* Si-doped SnO₂ (P42/mnm, 4.17% of Sn sites substituted, 1.1×10²¹ cm⁻³), periodic array of neutral dopants, at the undoped r2SCAN lattice, no spin-orbit coupling: TASK on r2SCAN geometries (remark: the same calculation in HSE06 missed its lab check) calculated change in the band gap on doping (between the host-like band edges) -0.212 eV
* CH₃CH₂CH adsorbed on the Si-terminated Mo₃Si(110) surface: rev-vdW-DF2 shortest bond from adsorbate C to surface Si 1.90 Å, shortest bond from adsorbate C to surface Mo 2.20 Å, longest C-H bond length within the adsorbate 1.11 Å, longest C-C bond length within the adsorbate 1.53 Å
* OH-terminated amorphous SiO₂ (4.1 OH nm⁻²), band of the symmetric C-H stretch of CH3 bonded to C (one mode per cell) at the reacting site after the step O-H* + Si(nPr)(OMe)3 → O-Si(nPr)(OMe)2* + MeOH, 1.5 nm² cell: PBEsol (remark: not checked against measurements; one small patch, and a learned potential made the glass; the product may have lower forms) infrared intensity (per cell, field normal to the surface) 12 km/mol
* WCl(OH)⁺ formation from gas-phase WCl₂(OH) (e⁻ + WCl₂(OH) → WCl(OH)⁺ + Cl + 2e⁻): r2SCAN-D4//ωB97X-D3(BJ) (remark: not checked against measurements) thermochemical threshold energy at 0 K 11.81 eV
* CH₂NH₂* dissociation to CH₂* + NH₂* on β-Mo₂N(001) (Mo/N termination): RPBE//rev-vdW-DF2 (remark: the program warned about an electronic state) activation barrier from the adsorbed reactant 1.27 eV
* HNMe2 adsorbed on amorphous Al2O3 with 7.2 OH per nm², coverage 0.90 per nm², intact: r2SCAN+rVV10 (remark: not checked against measurements; one small patch, and a learned potential made the glass; the surface is metastable, as it has a lower form) adsorption energy (negative if bound) -1.51 eV
* Si₀.₅Ge₀.₅(100) with Si–OH and Ge–H on every dimer, alternating sides along the dimer row, surface Si atom (bonded to O, 2 Si and Ge; 1.6 Å below the surface's top heavy atom): r2SCAN on r2SCAN+rVV10 geometries (remark: one random arrangement of the alloy) Bader charge of Si (ground state) 0.90 e, Bader charge of Si (with the core hole, counting its charge) -0.05 e
* fluorite-structured NiSi₂(111)-Si surface with 1 Al adatom/cell, cut with its top layer 0.78 Å above the next (Ni) layer, 151 Å² surface cell: r2SCAN (remark: not checked against measurements) fraction of reflected electrons that keep their in-plane wavevector 0.89, fraction of electrons reflected into another band 0.28
* vacant O site in amorphous In–Ga–Zn oxide (In:Ga:Zn = 10:1:1), 177-atom sample no. 3: DD-PBE0 (remark: a learned potential made the glass; not checked against measurements; corrected for the glass's own relaxation) long-range migration barrier from the deepest site (charge +2) 1.42 eV
* BPSG (Si₂₈B₆P₄O₇₅ model, Si:B:P = 14:3:2), reaction P-O + H2 → P-H + H-O of one molecule with one P-O bond, at one 1.57 Å bond picked as typical, with the attacked P bonded to 4 O, and the leaving O to 1 P and 1 Si at an angle of 128° to the bond, in the product: r2SCAN+rVV10 (remark: the glass is a bond-switching model) distance from the attacked P to the leaving O 2.95 Å, distance from the attacked P to the molecule's attacking H 1.40 Å, distance from the molecule's attacking H to the transferred H 4.57 Å, distance from the leaving O to the transferred H 0.97 Å
* amorphous HfO2 with 6.7 OH per nm², reaction O-H* + HfCl4 → O-HfCl3* + HCl at a full inhibitor layer of acetylacetone (enol) (bound by Hacac + OH* → C5H7O2* + H2O; 3.3 per nm²), 1.19 nm² cell: r2SCAN+rVV10 (remark: one patch of a glass that a learned potential made) reacting H-Cl distance at the transition state 1.81 Å, reacting Hf-O distance at the transition state 2.05 Å, reacting O-H distance at the transition state (shortest of 3) 1.01 Å, reacting O-H distance at the transition state (longest of 3) 2.82 Å, reacting Hf-Cl distance at the transition state 3.31 Å
* gaseous Fe(OAc)2, name: bis(acetato)iron: B2GP-PLYP-D3(BJ)//ωB97X-D3(BJ) (remark: not checked against measurements) vertical ionization energy 8.84 eV, adiabatic ionization energy 8.31 eV